First-principles data

Within r2SCAN+rVV10, Fe incorporated on the Mn sublattice in Sc2MnS4 (scandium manganese sulfide) (space group C2/m, no. 12) (1 in 4) (remark: doubtful: it includes the strain energy of another functional's geometry) is found to have a substitution energy of 1.37 eV.